MoIn2SbO8 (space group Cmmm, orthorhombic) was studied in DFT-LDA (remark: not the ground state), where its largest atomic spin magnetic moment equals 0.000 μB.
Ga substituting for Hf (6-fold site) in Hf2TaS5Te (space group P3m1) (1 in 8) was studied in r2SCAN+D3(BJ), where its N(E) within ~0.4 eV of EF equals 0.334 states/eV per atom.
Within r²SCAN, Y10In3Sn3 (space group P-62m) is found to have a lattice constant a of 8.965 Å and a cell parameter along the c axis of 6.694 Å.
A neutral Ag vacancy (next to 4 Ag, 2 Mo and 6 W) in WMoIrAg (space group Pmm2) (32-atom cell, from the pure elements) was studied in HSE (remark: doubtful: it includes the strain energy of another functional's geometry), where its formation energy equals 1.71 eV.
HfPd2Au6 (space group C2/m, monoclinic) was studied in r²SCAN, where its lattice constant a equals 12.45 Å, its lattice parameter b equals 3.989 Å, its cell parameter along the c axis equals 6.558 Å, its density equals 16.94 g/cm^3, its average nearest-neighbor distance equals 2.831 Å and its angle between the a and c axes of the conventional cell equals 108.7 deg.
Within BEEF-vdW, a (110) slab of ordered Ga0.5Al0.5As0.5Sb0.5 (space group Pmc21, orthorhombic) (14.4 Å film) is found to have an ionization potential of 5.05 eV.
Within SevenNet-l3i5 (machine-learned potential), the (11-20) surface of NaNiO6I (space group P312) (9.9 Å film) is found to have a surface energy γ of 0.78 J m⁻².
Within GGA-PBEsol, a (110) slab of MoPt2Ag (space group P4/mmm, tetragonal) (3.9 Å film) is found to have a vacuum work function of 5.07 eV.
Nb substituting for W (7-fold site) in MoW2O8 (space group Amm2) (1 in 6) was studied in GGA-PBEsol, where its ΔE_sub equals -2.10 eV.
Cu-site Co in ScPd2Cu (space group P4/mmm, tetragonal) (1 in 8) was studied in r2SCAN+rVV10, where its ΔE_sub equals 0.40 eV.
Within r²SCAN, the (110) surface of TiTa (space group P4/mmm) (8.2 Å film) is found to have a N(E) within ~0.2 eV of EF of 1.131 states/eV per atom.
HfTiSnS6 (space group Cm) was studied in HSE06+D3(BJ), where its calculated largest gap near EF equals 1.308 eV and its calculated gap between the highest occupied and lowest unoccupied levels equals 1.308 eV.
Within GGA-PBEsol, La3SO3 (space group R-3, rhombohedral) is found to have a formation energy of -3.13 eV/atom.
Within AM05, Co3GaAl2In (space group C2/m) is found to have a N(E) within ~0.4 eV of EF of 0.597 states/eV per atom, a spin polarization near EF of 0.08 % and a largest atomic spin magnetic moment of 0.292 μB.
A neutral I vacancy in TlIO3 (space group R3m) (45-atom cell) was studied in GGA-PBEsol, where its total spin moment ms of the cell equals 1 μB and its largest atomic spin magnetic moment equals 0.280 μB.
A (101) slab of L10 NbIr (11.4 Å film) was studied in r2SCAN+SOC (remark: doubtful: it includes the strain energy of another functional's geometry), where its surface energy γ equals 2.28 J m⁻².
Within v2-sregTM, Ta5Mo (space group Cmmm, orthorhombic) is found to have a N(E) within ~0.4 eV of EF of 1.163 states/eV per atom.
Within MACE-MPA-0 (machine-learned potential), neutral interstitial Ne in Ag2ZnSnS2Te2 (space group Fmm2, orthorhombic) (32-atom cell, from the pure elements) is found to have a formation energy of 0.27 eV.
A neutral Mo vacancy in Ta3NbMo2 (space group P4/mmm) (24-atom cell, from the pure elements) was studied in r2SCAN+SOC (remark: doubtful: it includes the strain energy of another functional's geometry), where its formation energy equals 3.39 eV.
A (100) slab of ordered In0.2Al0.8P0.2Sb0.8 (space group I-4, tetragonal) (4.8 Å film) was studied in HSE, where its vacuum work function equals 4.98 eV.
Zr2VCoCu2 (space group C2/m, monoclinic) was studied in PBEsol+SOC (remark: doubtful: it includes the strain energy of another functional's geometry), where its mixing enthalpy with respect to R-3m Zr2VCo3 and R-3m Zr2VCu3 equals 14.22 meV per atom.
Within SCAN+rVV10, C substituting for N in Ca2N (space group R-3m) (1 in 16) is found to have a N(E) within ~0.4 eV of EF of 0.305 states/eV per atom.
Within r2SCAN-L, a neutral S vacancy (3-fold site) in Pt4PdS8 (space group R-3m, rhombohedral) (26-atom cell) is found to have a N(E) within ~0.4 eV of EF of 0.364 states/eV per atom.
A neutral Au-on-Mg antisite in MgAuIn (space group P-62m, hexagonal) (27-atom cell) was studied in GGA-PBEsol, where its N(E) within ~0.4 eV of EF equals 0.308 states/eV per atom.